Ti2Pt (I4/mmm, no. 139) | r2SCAN+SOC | mean density of states in a window of roughly ±0.2 eV centred on E_F 0.540 states/eV per atom | average Fermi velocity 4.974 10⁵ m/s